DFT results

Task: estimate the PBEsol on HSE06 geometries result for Sn on Hf's site next to Y on Hf's site in monoclinic HfO2 (space group P21/c) (charge +1, spin 1, about C1 symmetry).
Answer: total spin population on the Hf atoms -0.06 electrons, total spin population on the O atoms 2.06 electrons, total spin population on the Sn atoms 0.00 electrons and total spin population on the Y atoms 0.01 electrons